## IrCo (R-3m), (0001) facet, 8.3 Å film
LDA results
DOS near E_F (about ±0.2 eV): 1.667 states/eV per atom
spin polarization ratio near the Fermi energy: -33.21 %
maximum site-projected spin moment: 1.732 Bohr magnetons

## Fe3CoNi3 (R3m), (11-20) facet, 4.9 Å film
r²SCAN results
DOS near E_F (about ±0.2 eV): 0.800 states/eV per atom
spin polarization ratio near the Fermi energy: -61.94 %
maximum site-projected spin moment: 3.242 Bohr magnetons

## MgPt5Pd2 (I4/mmm), (100) facet, 7.8 Å film
HSE06 results
calculated band gap E_g: 0.0 eV

## potassium hexafluoroiridate(V) (KIrF6) (R-3m), (11-20) facet, 3.8 Å film
HSE06 results
maximum site-projected spin moment: 1.126 Bohr magnetons

## PtSnMoS6 (P312), sheet, 2 layers
HSE06 results
calculated band gap E_g: 0.4 eV

## hcp Ru (P63/mmc), Mn substituting for Ru, 1 in 36
HSE06 results
DOS near E_F (about ±0.4 eV): 0.606 states/eV per atom

## SrCdAsI (R-3m), ultrathin sheet, 1 layer
HSE06+D3 results
calculated band gap E_g: 1.4 eV

## La2Pd6P (R-3m)
rev-vdW-DF2 results
remark: doubtful: it includes the strain energy of another functional's geometry
heat of formation: -0.9 eV/atom

## Ge5Si2C (Cmm2), neutral Cu(i) center, 32-atom cell, from the pure elements
r2SCAN+rVV10 results
remark: doubtful: it includes the strain energy of another functional's geometry
E_f: 1.3 eV

## Cu4Al3 (R3m), (11-20) surface, 5.4 Å film
GGA-PBEsol results
DOS near E_F (about ±0.2 eV): 0.426 states/eV per atom

## cubic perovskite BaNbO3 (Pm-3m), Sb(Nb) center, 1 in 7
LDA results
DOS near E_F (about ±0.4 eV): 0.223 states/eV per atom

## IrIn2 (Fm-3m)
PET-OMat-S (machine-learned potential) results
polycrystalline shear modulus in the Voigt-Reuss-Hill approximation: 18.73 GPa
isotropic Young's modulus in the Voigt–Reuss–Hill (VRH) scheme: 52.92 GPa
C11: 126.4 GPa
C12: 88.62 GPa
C44: 18.61 GPa
Poisson's ratio (Hill): 0.413

## Y3MnAl3SiGe (P-6)
MACE-MPA-0 (machine-learned potential) results
average volume per atom: 20 A^3/atom

## Au8CuSn2 (Immm), neutral Va(Au) center (10-fold site), 33-atom cell, from the pure elements
rev-vdW-DF2 results
remark: doubtful: it includes the strain energy of another functional's geometry
E_f: 0.6 eV

## CdSnS2 (P6_3mc), (10-10) facet, 14.1 Å film
HSE06 results
remark: doubtful: the cells may differ in a second way, such as a distortion that only some of them made, so their differences needn't come from the stated change
calculated band gap E_g: 1.7 eV

## Zr4GaSi (I422), neutral Va(Si) center, 24-atom cell
HSE06 results
DOS near E_F (about ±0.4 eV): 0.610 states/eV per atom